DFT results

Compound, Symmetry, Functional, Remark, Result
NbWMo₂, "Cmm2, orthorhombic", PET-MAD-S 1.6 (machine-learned potential), without LO-TO splitting, top zone-centre optical mode 219 cm-1
tellurite (TeO₂), -, PBEsol+D3(BJ), doubtful, reciprocal of the direction-averaged inverse hole effective mass 0.910 m₀